Simulation summary

* H interstitial defect in a low-density amorphous InGaZnO₄ network (5.53 g cm⁻³), realization no. 4 of the 168-atom cell, electron chemical potential at the CBM, atomic reference ½H₂: DD-PBE0 (remark: a learned potential made the glass; the activation energy is too high, to judge by measurements; corrected for the glass's own relaxation) lowest formation energy plus long-range migration barrier (charge +1) 0.77 eV